Computed values

Q: What does DFT-PBEsol give for the manganese zirconium oxide MnZrO3 (R-3, #148) (-1.6% [1-100] uniaxial strain)?
A: The theoretical band gap is 1.81 eV.